Within r²SCAN+rVV10, Ba2Te3O8 (C2/c) is found to have a Te–O nearest-neighbor distance of 1.85 Å and a Ba–O nearest-neighbor distance of 2.60 Å.

Y3RhIr2Al2Sn (Amm2) was studied in DFT (r2SCAN), where its Rh–Al nearest-neighbor distance equals 2.63 Å, its Ir–Al nearest-neighbor distance equals 2.70 Å, its Rh–Sn nearest-neighbor distance equals 2.74 Å, its Y–Rh nearest-neighbor distance equals 2.84 Å and its Y–Ir nearest-neighbor distance equals 2.89 Å.